Calculated properties

With r2SCAN meta-GGA, we obtain for La2Mn3RhP4 (P-4m2) a lattice constant a of 3.931 Å and a lattice constant c of 10.71 Å.

With r2SCAN meta-GGA, we obtain for a copper substitutional on chromium in CrMoN4Ta2 (No. 187) (1 of 4 replaced) a lattice constant a of 2.902 Å, a lattice constant c of 11.25 Å, a mean distance from the doped site to its 6 nearest neighbours of 2.228 Å and a change in volume per atom of 3.705 %.

Calculations on a rhodium substitutional on silicon in iron disilicide (FeSi2) (No. 123) (1 of 16 replaced) with r2SCAN meta-GGA yield a lattice constant a of 2.676 Å, a lattice constant c of 5.178 Å, a mean distance from the doped site to its 5 nearest neighbours of 2.495 Å and a change in volume per atom of 1.039 %.

With r²SCAN+rVV10, we obtain for GeSb4Se4 (No. 164) a lattice constant a of 4.079 Å and a lattice constant c of 16.93 Å.